Calculated properties

Within transition-state theory on r2SCAN+rVV10, a single Ru adatom on Cu(111) with Ag in a quarter of its top layer (remark: not checked against measurements; the added element's arrangement is assumed) is found to have a rate per path of hopping in the easiest direction (25 °C) of 4600 s⁻¹, a rate per path of hopping in the easiest direction (100 °C) of 270000 s⁻¹, a rate per path of hopping in the easiest direction (250 °C) of 2.8e+07 s⁻¹ and a rate per path of hopping in the easiest direction (400 °C) of 3.6e+08 s⁻¹.